Compound, Theory, Remark, Result
"B3 AlSb(110)/tetragonal CdZnTe2(100) [zincblende (110)] junction, fit 3", r²SCAN+rVV10 with dielectric-dependent hybrid r²SCAN band edges, this method missed its lab check, valence offset (film less substrate) 0.37 eV; conduction offset (film less substrate) 0.24 eV
hexagonal BeO(10-10) on top of face-centered cubic Rh(100), r²SCAN+rVV10, this method missed its lab check, static permittivity of the film along the normal 6.70
TaPd3 in contact with 6H-SiC(0001), r²SCAN with HSE06 band edges, this method failed its lab check, electron barrier 1.39 eV; hole barrier 1.52 eV
Hf(0001) deposited on Ta-terminated CuAl2-structured Ta2B(001), r²SCAN+rVV10, -, work of separation 4.20 J/m²; work of adhesion (at most twice the metal's surface energy) 4.20 J/m²; contact angle 20 degrees; spacing 2.51 Å